L12 GaFe<sub>3</sub>
functional: r2SCAN
incompressibility: 172 GPa